DFT results

When fluorine replacing one molybdenum atom 2.4 Å beneath the silicon-terminated (10-11) face of hexagonal MoSi2 (F shifts off the site during geometry optimization) is calculated with rev-vdW-DF2 (remark: this method missed its lab check on pure metals; metastable, as the impurity lies over 1 eV lower away from the site), the substitution energy (F taken from gaseous HF minus ½ H2, Mo returned to solid Mo) is 2.81 eV and the segregation energy (from the like site 4.6 Å deep, negative if this site is favored) is -0.73 eV.
We ran rev-vdW-DF2 on F in place of one Si atom in the top plane of the Si-terminated C49-TiSi2(021) surface (axes a < c < b, F relaxes off the site) (remark: this method missed its lab check on pure metals; the real surface would probably be partly covered by its own adatoms) and found that its substitution energy (F taken from gaseous HF minus ½ H2, Si returned to solid Si) is -1.27 eV and its segregation energy (from the like site 5.4 Å deep, negative if this site is favored) is -2.94 eV.
We ran r²SCAN+rVV10 on rescaled rev-vdW-DF2 geometries on a single substitutional N impurity in the surface plane of Mo(100) (N shifts off the site during geometry optimization) (remark: the same calculation in rev-vdW-DF2 missed its lab check on pure metals; metastable, as the impurity lies lower away from the site) and found that its substitution energy (N taken from gaseous NH3 minus 3/2 H2, Mo returned to solid Mo) is -0.42 eV and its segregation energy (from the like site 4.6 Å deep, negative if this site is favored) is -3.14 eV.
When Pt in place of one Ru atom 2.3 Å below the stepped Ru(10-15) surface is calculated with r²SCAN+rVV10 on rescaled rev-vdW-DF2 geometries (remark: the same calculation in rev-vdW-DF2 missed its lab check on pure metals), the substitution energy (Pt taken from solid Pt, Ru returned to solid Ru) is 0.21 eV and the segregation energy (from the like site 3.9 Å deep, negative if this site is favored) is 0.24 eV.
When Ru in place of one Cu atom 5.4 Å below the Cu(100) surface is calculated with RPBE on rescaled rev-vdW-DF2 geometries (remark: the same calculation in rev-vdW-DF2 missed its lab check on pure metals), the substitution energy (Ru taken from solid Ru, Cu returned to solid Cu) is 0.93 eV.
We ran BEEF-vdW on rescaled rev-vdW-DF2 geometries on Br in place of one Rh atom 3.7 Å below the Rh(100) surface (remark: the same calculation in rev-vdW-DF2 missed its lab check on pure metals) and found that its substitution energy (Br taken from gaseous HBr minus ½ H2, Rh returned to solid Rh) is 3.12 eV.
We ran RPBE on rescaled rev-vdW-DF2 geometries on a single Pt-for-Ni substitution 4.0 Å under the mixed Ni–Si termination of NiSi(111) (lattice constants ordered b < a < c) (remark: the same calculation in rev-vdW-DF2 missed its lab check on pure metals) and found that its substitution energy (Pt taken from solid Pt, Ni returned to ferromagnetic solid Ni) is -0.26 eV.